Simulation summary

| Crystal | Space group | Functional | Lattice thermal conductivity κa at 300 K from r2SCAN BTE calculations [W/mK] | Lattice contribution to the thermal conductivity along b at 300 K (Boltzmann transport, r2SCAN meta-GGA) [W/mK] | Lattice thermal conductivity κL in the c direction at 300 K from the phonon BTE with the r2SCAN functional [W/mK] | Phonon mean-free-path at a normalised accumulated thermal conductivity of 0.5 at 300 K (Peierls–Boltzmann equation, r²SCAN) [nm] | Isotopically pure average lattice thermal conductivity at 300 K (r2SCAN, BTE) [W/mK] | Fractional four-phonon contribution to the inverse lifetime of heat-carrying phonons at 300 K from Boltzmann transport theory at the r2SCAN level [%] |
|---|---|---|---|---|---|---|---|---|
| AlBa2NdO5 | P2_1 | r2SCAN | 0.96 | 1.02 | 0.89 | 1.0 | 0.96 | 22.0 |